{"compound": "Lu6In2S7O5", "space_group": "P1, No. 1", "method": "DFT-r2SCAN", "density ρ [g/cc]": 6.780, "⟨d_NN⟩ [Å]": 2.291, "lattice parameter a [Å]": 6.928, "unit-cell edge length b [Å]": 7.376, "c lattice constant [Å]": 7.616, "mean O–neighbor distance (4 nearest neighbors) [Å]": 2.329}